[r2SCAN meta-GGA] Al2SnO(BO3)2 (space group R32) (remark: signs depend on the cell's orientation): SHG tensor component d11 = -3.08 pm/V
[r2SCAN meta-GGA] RhAsS (space group Pca21) (remark: signs depend on the cell's orientation): SHG tensor component d32 = -13.6 pm/V, SHG tensor component d31 = 4.31 pm/V, SHG tensor component d33 = -1.54 pm/V
[r2SCAN meta-GGA] Ga2Te2S (space group Imm2) (remark: signs depend on the cell's orientation): SHG tensor component d31 = -60.5 pm/V, SHG tensor component d32 = 57.7 pm/V, SHG tensor component d33 = -22.0 pm/V
[r2SCAN meta-GGA] Rb5Li6B11O22 (space group C2) (remark: signs depend on the cell's orientation): SHG tensor component d22 = 0.18 pm/V, SHG tensor component d16 = -0.13 pm/V, SHG tensor component d23 = -0.10 pm/V, SHG tensor component d14 = -0.07 pm/V
[r2SCAN meta-GGA] monocarboaluminate (Ca4Al2(CO3)(OH)12·5H2O) (remark: signs depend on the cell's orientation): SHG tensor component d11 = 0.42 pm/V, SHG tensor component d13 = -0.25 pm/V, SHG tensor component d16 = 0.18 pm/V, SHG tensor component d23 = -0.08 pm/V, SHG tensor component d14 = 0.07 pm/V, SHG tensor component d31 = -0.05 pm/V
[r2SCAN meta-GGA] AgCNH2S2 (space group I-42d) (remark: signs depend on the cell's orientation): SHG tensor component d14 = -11.3 pm/V
[r2SCAN meta-GGA] ordered CdTe0.2S0.8 (space group I-4m2) (remark: signs depend on the cell's orientation): SHG tensor component d31 = -19.2 pm/V
[r2SCAN meta-GGA] rhombohedral InSe (remark: signs depend on the cell's orientation): SHG tensor component d22 = 38.6 pm/V, SHG tensor component d33 = 12.9 pm/V, SHG tensor component d31 = 0.30 pm/V